Calculated properties

1. Ti2FeCo (P4/mmm): EAM (force field) energy relative to the composition-weighted average of TiFe and TiCo in their Pm-3m forms -10.03 meV per atom